DFT results

At the r²SCAN level, a (100) thin film of KNa₂VSe₄ (about 11 Å thick (on the ordered crystal's own axes), with S for the outermost Se) shows an ionization energy of 5.79 eV.

At the HSEsol level, a (110) slab of L-Mg₂NF (5.9 Å film) shows an ionization energy of 4.42 eV.